| Compound | Space group | Case | Functional | Remark | Result |
|---|---|---|---|---|---|
| strontium-doped HfO2 in the polar Pca2_1 phase, Sr on 6.25% of cation sites with compensating V_O on 3.12% of O sites | - | no applied stress, one SQS realization with cell contents Hf30Sr2O62 | HSE06 | - | mean static dielectric constant at fixed strain 21.3; clamped static relative permittivity along a (long axis) 19.7; ε22^S (static) 21.6; static k value along the polar c axis at fixed strain 22.7 |
| unsupported (112) nanosheet comprising 8 cationic layers of t-HfO2 (P42/nmc) | - | Miller indices refer to a 3.6 × 3.6 × 5.2 Å cell, 2×1 supercell, clean surfaces | r2SCAN+rVV10 | not checked against measurements; it may have no barrier to the lower form; only metastable; the k-mesh can miss a band edge | VBM depth below the mean vacuum level of the two faces 6.42 eV; depth of the conduction band minimum below the vacuum level, averaged over both faces 2.15 eV; calculated electronic band gap (counting any surface states) 4.3 eV |
| InGaZnO4 (R3m) with Hf on 25% of the Zn sites (3.1×10²¹ cm⁻³) | - | crystal with Ga and Zn in separate layers, periodic array of neutral dopants, at the undoped r2SCAN lattice, no spin-orbit coupling | TASK on r2SCAN geometries | the same calculation in HSE06 missed its lab check | shift of the absorption onset to higher energy on filling the rigid bands of the undoped host with as many electrons 2.625 eV; optical effective mass of the undoped host in the rigid-band approximation at the same electron concentration 0.783 mₑ; unscreened plasmon energy of the undoped host at matched electron density in the rigid-band approximation (RBA) 3.29 eV |
| free pair of neutral sodium and niobium atoms | - | lowest potential curve found, separated-atom asymptote set to zero | scalar-relativistic MP2 | not checked against measurements | two-body interaction energy at 1.2 Å separation 38.49 eV; two-body interaction energy at 1.3 Å separation 25.59 eV; two-body interaction energy at 1.4 Å separation 17.06 eV; two-body interaction energy at 1.5 Å separation 11.48 eV |
| formation of the CFCl2⁺/Cl⁻ ion pair in electron collisions with free CFCl3 molecules | - | - | CCSD(T)//ωB97X-D3(BJ) | not checked against measurements | thermodynamic threshold energy at 0 K 7.87 eV |
| gaseous BMeBr⁺ | - | singlet, cation of: bromo(methyl)boron | ωB97X-D3(BJ) | - | Hirshfeld charge q(B) 0.42 e; Hirshfeld charge on the CH₃ ligand 0.24 e; Hirshfeld charge q(Br) 0.34 e |
| amorphous SiO2 with 4.1 OH per nm² | - | reaction O-H* + MoO2Cl2 → O-MoO2Cl* + HCl at a full inhibitor layer of trimethoxy(propyl)silane (bound by Si(nPr)(OMe)3 + H* → SiC5H13O2* + CH4O; 2.8 per nm²), 1.45 nm² cell | r2SCAN+rVV10 | not checked against measurements; one patch of a glass that a learned potential made; the slab has a lower form | saddle-point energy relative to the isolated reactants 0.90 eV; Ea from the adsorbed state 1.33 eV; reaction energy before product desorption, relative to the separated reactants 0.86 eV; E(separated products) − E(separated reactants) 0.54 eV |
| hydroxylated monoclinic ZrO2(001), with 7.5 bridging OH per nm² | - | reaction O-H* + AlEt3 → O-AlEt2* + C2H6 (first ligand exchange), 1.07 nm² cell | r2SCAN+rVV10 | not checked against measurements | adsorption energy before reaction (negative if bound) -1.92 eV; E(separated products) − E(separated reactants) -2.49 eV; reaction energy at the most stable site found, from separated reactants to separated products -3.40 eV; product-complex energy relative to the separated reactants (products adsorbed, not yet desorbed) -2.83 eV; desorption energy E_des (gaseous product) 0.34 eV |
| InCl3 on hydroxylated β-Ga2O3(010) (5.8 terminal and 5.8 bridging OH per nm²) | - | 0.73 intact molecules per nm² | r2SCAN+rVV10 | - | min. d(Cl–Ga), adsorbate Cl to surface Ga 2.61 angstrom; min. d(In–O), adsorbate In to surface O 2.20 angstrom; shortest donor-H-to-acceptor distance in O-H···Cl hydrogen bonds from the surface 2.35 angstrom; largest In-Cl bond length change upon adsorption 0.250 angstrom |
| GaMe3 adsorbed on fluorinated rutile SnO2(110), with 4.7 terminal F and 4.7 bridging F per nm² | - | coverage 0.78 per nm², reacted: split into GaCH3 (on F and O) and C2H6 (unbound), 2 Ga-C bonds opened and 1 C-C bond formed | RPBE-D3//r2SCAN+rVV10 | not checked against measurements; electrons probably enter the slab's conduction band, so it's sensitive to the cell and method; depends on the slab's thickness; other products may be lower | adsorption energy with surface reaction, referenced to the gas-phase molecule (exothermic negative) -2.85 eV |
| Pca2₁ Hf0.5Zr0.5O2 with 3.12% C on the cation sites | - | no applied stress, one SQS realization with cell contents Zr16Hf15CO64 | r2SCAN+rVV10 | not checked against measurements | a-axis lattice parameter 5.250 angstrom; unit-cell edge b 5.045 angstrom; unit-cell dimension along the c axis 5.067 angstrom |
| Pt2Si (001) | #139 | outer planes as cut: Pt2/Si/Pt2/Si at depths of 0.0/1.5/3.0/4.5 Å, axes: 4.0 × 4.0 × 6.0 Å | optB88-vdW//rev-vdW-DF2 | not checked against measurements | surface energy σ (at mid-range chemical potentials) 1.9 J m⁻² |
| gas-phase ion-pair process e⁻ + Cd(OH)2 → Cd(OH)⁺ + OH⁻ + e⁻ | - | - | B2GP-PLYP-D3(BJ)//ωB97X-D3(BJ) | not checked against measurements | thermodynamic threshold energy at 0 K 10.08 eV |
| gas-phase reaction Hf(OMe)4(thf) → Hf(OMe)4 + THF | - | thf: tetrahydrofuran | a collision-limit estimate on ωB97M(2)//PBE0-D3(BJ) | not checked against measurements | log10 of an upper bound on the high-pressure rate constant in s⁻¹ at 200 °C 12.2 |
| reaction of adsorbed Mo(NH2)F4 with adsorbed H to produce adsorbed Mo(NH2)F3 and HF on the Mo/N-terminated (001) surface of β-Mo2N | - | - | harmonic transition-state theory on r2SCAN+rVV10//rev-vdW-DF2 | the same calculation in rev-vdW-DF2 missed its lab check on barriers; may include the slab's own magnetism; the barrier may be too low, as DFT didn't follow the whole path | log10 of the forward rate coefficient in s⁻¹ per surface site at 200 °C, for unit coverages of the reactants -10.1; log10 of the forward rate coefficient in s⁻¹ per surface site at 300 °C, for unit coverages of the reactants -5.9; log10 of the forward rate coefficient in s⁻¹ per surface site at 400 °C, for unit coverages of the reactants -2.9; common logarithm of the rate constant of the back reaction in s⁻¹ per site, at 300 °C and unit coverages 4.9 |
| graphite cut parallel to the (0001) plane | - | one impact of a neutral 42 eV Ar atom, incident along the normal, aimed at a point 0.1 Å from the highest C atom, on a line that passes 0.10 Å from C at the top and 1.36 Å from C at the top, slab at 0 K, at the moment of the greatest force on the projectile | r2SCAN | not checked against measurements; one trajectory, not a mean | potential energy change ΔE_pot from the resting slab and far-off projectile 20.26 eV |
| HBr* → Br* + H* on Mo(110) | - | - | harmonic transition-state theory on r2SCAN+rVV10//rev-vdW-DF2 | the same calculation in rev-vdW-DF2 missed its lab check on barriers; the saddle is mainly another motion than the bond's breaking | decadic logarithm of the forward rate coefficient in s⁻¹ at 200 °C 12.5; decadic logarithm of the forward rate coefficient in s⁻¹ at 300 °C 12.7; decadic logarithm of the forward rate coefficient in s⁻¹ at 400 °C 12.8; common logarithm of the rate constant of the back reaction in s⁻¹ per site, at 300 °C and unit coverages -10.8; log₁₀ of the surface reaction probability per collision from the gas phase at 300 °C 0.0 |
| Al-doped tetragonal (P42/nmc) ZrO2 with Al on 6.25% of cation sites and compensating vacancies on 1.56% of O sites | - | +3% biaxial strain relative to the polar phase's (111) plane, lowest-energy orientation for this phase, one Zr30Al2O63 SQS cell | r2SCAN | the same calculation in r2SCAN+rVV10 missed its lab check; the tetragonal cell is distorted, and is tetragonal only on average | excess energy over the monoclinic thin film 9.6 meV per formula unit |
| free pair of neutral silicon and rubidium atoms | - | lowest potential curve found, separated-atom asymptote set to zero | scalar-relativistic ωB97M-V | not checked against measurements | two-body interaction energy at 1.1 Å separation 77.53 eV; two-body interaction energy at 1.2 Å separation 52.91 eV; two-body interaction energy at 1.3 Å separation 35.99 eV; two-body interaction energy at 1.4 Å separation 24.54 eV; two-body interaction energy at 1.5 Å separation 16.84 eV; two-body interaction energy at 1.6 Å separation 11.64 eV |
| amorphous In-Ga-O with In:Ga = 1:1 | - | In atom (bonded to 7 O at 2.12 to 2.56 Å), undefected host, quenched structure no. 1 | LAK on r2SCAN geometries | such values missed their lab check, which had only other elements; a learned potential made the glass | ¹¹⁵In quadrupole coupling C_Q (eQV_zz/h) 110 MHz |
| homogeneous gas-phase ligand metathesis MoF6 + SiH3N(CH3)2 → Mo(N(CH3)2)F5 + SiH3F | - | - | ωB97M-V//ωB97X-D3(BJ) | - | Eckart-barrier tunneling enhancement factor at the highest saddle point at 100 °C 1; Eckart-barrier tunneling enhancement factor at the highest saddle point at 200 °C 1; Eckart-barrier tunneling enhancement factor at the highest saddle point at 300 °C 1; Eckart-barrier tunneling enhancement factor at the highest saddle point at 400 °C 1 |
| gaseous SiH3(OCH2CF3) | - | name: (2,2,2-trifluoroethoxy)silane | binary-encounter-Bethe (BEB) theory on Hartree-Fock orbitals with an ωB97M-V threshold | not checked against measurements | Maxwellian-averaged ionization rate coefficient at an electron temperature of 2 eV 8.5e-17 m³/s; Maxwellian-averaged ionization rate coefficient at an electron temperature of 3 eV 9.3e-16 m³/s; Maxwellian-averaged ionization rate coefficient at an electron temperature of 5 eV 8.1e-15 m³/s; Maxwellian-averaged ionization rate coefficient at an electron temperature of 10 eV 5.5e-14 m³/s |
| SiCl2N(CH3)2 adsorbed on the Si-terminated TiSi(210) surface (b < c < a) | - | - | rev-vdW-DF2 | - | minimum bond length from adsorbed-species nitrogen to surface titanium 2.28 angstrom; minimum bond length from adsorbed-species silicon to surface titanium 2.51 angstrom; minimum bond length from adsorbed-species chlorine to surface titanium 2.60 angstrom; intramolecular C–N bond length of the adsorbed species 1.49 angstrom; intramolecular N–Si bond length of the adsorbed species 1.87 angstrom; largest Si-Cl bond length inside the adsorbate 2.33 angstrom |
| amorphous multicomponent oxide with In, Ga and Zn cations in a mole ratio of 3:1:1 | - | In atom (bonded to 6 O at 2.12 to 2.36 Å), undefected host, quenched structure no. 3 | r2SCAN with semicore states | such values missed their lab check, which had only other elements; a learned potential made the glass | ¹¹⁵In quadrupole coupling C_Q (eQV_zz/h) -227 MHz |
| bare W(110) surface | - | reaction 2 SiC4H11O3* → SiC4H10O3* + C4H10 + SiH2O3* at a full inhibitor layer of butyltrihydroxysilane (bound by Si(nBu)(OH)3 → SiC4H11O3* + ½ H2; 5.4 per nm²), surface cell area 1.48 nm² | rev-vdW-DF2//r2SCAN+rVV10 | r2SCAN+rVV10 missed its lab check on layers' densities and losses; other bonds change too | ΔE‡ 2.23 eV |
| [Ir(OH)2(H2O)4]²⁺(aq) ⇌ [Ir(OH)3(H2O)3]⁺(aq) + H⁺(aq) | - | - | ωB97M-V/C-PCM//B3LYP-D4 with no outer waters and a literature proton hydration energy | the same calculation in ωB97M-V/SMD missed its lab check | acid dissociation constant (pKa) at 25 °C -9.1 |
| PH3 on Si-terminated RhSi(011) in the MnP structure, indexed with b < a < c | - | - | optB88-vdW//rev-vdW-DF2 | the same calculation in rev-vdW-DF2 missed its lab check on binding energies | Gibbs adsorption energy within the harmonic approximation at 200 °C and 10 Pa 0.13 eV; Gibbs adsorption energy within the harmonic approximation at 300 °C and 10 Pa 0.37 eV; Gibbs adsorption energy within the harmonic approximation at 400 °C and 10 Pa 0.60 eV |
| an adlayer of atomic Zn on Co(0001) | - | 0.85 nm² cell | optB88-vdW//rev-vdW-DF2 | not checked against measurements | E_ads per adsorbate at 1.2 nm⁻² (average, negative = bound) -1.36 eV; E_ads per adsorbate at 11.8 nm⁻² (average, negative = bound) -1.49 eV; E_ads per adsorbate at 14.1 nm⁻² (average, negative = bound) -1.51 eV; E_ads per adsorbate at 16.5 nm⁻² (average, negative = bound) -1.48 eV; E_ads per adsorbate at 18.8 nm⁻² (average, negative = bound) -1.47 eV |
| single Sc atom on freestanding 1H-TaS2 monolayer with an S divacancy formed by removing the top and bottom S atoms of one column | - | - | rev-vdW-DF2 | not checked against measurements | through-plane migration barrier across the sheet from the landing site 2.81 eV |
| Hf in place of Zr at the head-to-tail 90° domain wall on (011) in polar orthorhombic (Pca21) Hf0.5Zr0.5O2 | - | a twin that exchanges b and c, by the operation (a,c,b), cations ordered in planes that alternate along a, charge 0, defect at (0.5, 0.5, 0) of the non-polar parent's cell, one defect per 75 Å² of wall, wall moving with oxygen staying in its cation tetrahedron | LDA on r2SCAN+rVV10 geometries | not checked against measurements | energy barrier for the domain wall to step through the defect in the easier direction 0.066 eV; activation energy for the domain wall to step through the defect (harder direction) 0.109 eV; Ea for domain-wall motion past the defect (overall, easy direction) 0.119 eV; Ea for domain-wall motion past the defect (overall, hard direction) 0.122 eV; domain-wall motion barrier without the defect, for the same wall area 0.088 eV |
| bare Ru(0001) surface | - | reaction NH3 → NH2* + H*, surface cell area 1.01 nm² | r2SCAN+rVV10 | not checked against measurements | reaction energy before product desorption, relative to the separated reactants -1.50 eV |
| planar-constrained hexagonal h-AlN with 8.33% of the cations replaced by Zn and 8.33% by Ti | - | no applied stress, one SQS realization with cell contents Al40Zn4Ti4N48 | LDA | not checked against measurements | a-axis lattice parameter 3.296 angstrom; unit-cell dimension along the c axis 4.164 angstrom |